Q: What does RPBE at r2SCAN's lattice give for a Mg_Si-P_Si pair in 4H-SiC (4H polytype, charge 0, C1 symmetry)?
A: The defect bond length d_P-C (shortest) is 1.746 Å.